Task: estimate the PBE result for BaCa2Au2As2 [Immm] (no spin).
Answer: average volume per atom 26.4 Å³ per atom